Computed values

a-InGaZnO4 model prepared by cooling at 3 K/ps, O atom (bonded to 2 In, 1 Ga and 1 Zn; 3.91 Å from the defect) at interstitial H (charge -1; as H on metal; nearest metals Zn at 1.6 Å, Ga at 2.0 Å, Zn at 2.2 Å, Zn at 2.8 Å and Ga at 2.9 Å) by r2SCAN (remark: not checked against measurements; a learned potential made the glass; usually not the lowest form at this charge; without the cell's charged background, about 0.2 eV higher per unit of positive charge; with the core hole its sign may differ) → initial-state chemical shift of the O 1s binding energy from its mean in the defect-free film 0.11 eV, initial-state ΔBE(O 1s) vs. the same atom without the defect 0.11 eV